[r²SCAN+rVV10] clean Mo(110) surface, band of the bend of CH bonded to two C and Co (the 5th highest in wavenumber of 6 such; 2 modes per cell) at the reacting site after the step CoCp(CO)2 → Co(C5H5)(CO)* + CO*, 1.1 nm² supercell (remark: not checked against measurements; the product may have lower forms): infrared intensity (per cell, field normal to the surface) = 1.2 km/mol
[rev-vdW-DF2] reaction Cu(Me-amd)* → Cu* + Me-amd* on Al/Cu-terminated θ-CuAl2(101), Me-amd: N,N'-dimethylacetamidinate (remark: this method missed its lab check): activation barrier from the adsorbed reactant = 0.39 eV, energy of the transition state relative to the gas-phase reactant = -4.38 eV
[r²SCAN on r²SCAN+rVV10 geometries] hydroxylated (111)-oriented slab of bixbyite In₂O₃ with 3.4 bridged OH groups per nm², C atom (bonded to H and 2 O, and to O of the surface) of intact adsorbed HCOOH, coverage 0.56 × 10¹⁴ cm⁻² (remark: at best metastable, as a reacted form is lower): Bader charge of C (ground state) = 1.61 e, Bader charge of C (with the core hole, counting its charge) = 0.44 e, adsorbate's gain of Bader electrons with the core hole (which overstates the charge transfer) = 0.73
[HSE] h-BN [P63/mmc], Al on B's site next to Al on B's site, at the measured lattice, charge +1, spin 1/2, about C2 symmetry, nucleus: B with 3 N at 1.41 to 1.43 Å, 1.41 Å from the atom with the most spin (remark: in a test radical the isotropic part was over 25% off the all-electron value): principal ¹¹B hyperfine value (smallest in size) = -17.0 MHz, principal ¹¹B hyperfine value (middle in size) = -25.5 MHz, principal ¹¹B hyperfine value (largest in size) = -28.6 MHz, core-polarization part of the isotropic ¹¹B hyperfine coupling = 2.00 MHz